TaPt(001) surface (Pmma), thickness t = 5.0 Å by EAM (force field) (remark: doubtful: this method may have relaxed the cell to another structure than the given one) → surface energy per unit area 1.74 J/m^2
O1-NiO2 (P-3m1), Br substituting for O, 16.7% Br by PBEsol0 → theoretical highest occupied to lowest unoccupied eigenvalue gap 0.000 eV, net μ_spin per cell 1 μB, largest single-site spin moment (m_max) 0.555 μB
Y2S3 (Pnma), arsenic-on-sulfur substitution (5-fold site), with 4.17% arsenic by r2SCAN → theoretical largest gap near EF 0.687 eV, theoretical highest occupied to lowest unoccupied eigenvalue gap 0.687 eV; vs measured: undoped Y2S3 (monoclinic, P21/m): band gap 2.58 eV
MgZn3SSe3 (Cm), Cu substituting for Mg, 1 in 4 by r²SCAN+rVV10 (remark: doubtful: the moment doesn't fit the electron count, so bands are partly filled on this k-mesh) → net μ_spin per cell 0.521 μB, largest single-site spin moment (m_max) 0.210 μB
In8PAs7 (R3m), zinc-on-indium substitution (site 8 of 8), with 12.5% zinc by r2SCAN → cell length a 4.264 Å, c-axis lattice parameter 83.27 Å, mean distance between the dopant and its 4 nearest neighbours 2.513 Å, ΔV_atom/V_atom -2.893 %
AuCoO2 (P63/mmc) by RS-DDH → theoretical largest gap near EF 1.086 eV, theoretical highest occupied to lowest unoccupied eigenvalue gap 1.086 eV
HfV2P(110) surface (Cmcm), thickness t = 12.6 Å by BEEF-vdW → average DOS within approximately ±0.2 eV of the Fermi level 0.736 states/eV per atom
Pd9AgSn2 (P4/mmm) by r²SCAN+SOC → average DOS within approximately ±0.4 eV of the Fermi level 0.714 states/eV per atom
Hf5Fe2Au (I4/mcm) by HSEsol → average DOS within approximately ±0.4 eV of the Fermi level 0.633 states/eV per atom
GdTe3 (Cmcm), 2D form, 2-layer slab by HSE03 → theoretical Eg 0.00 eV
SnGe4Se4Te (R3m), (11-20) surface, 8.0 Å film by HSE06 → theoretical Eg 1.29 eV
lithium azide (LiN3) (C2/m), (010) surface, 9.9 Å film by r2SCAN → theoretical min. direct gap 4.287 eV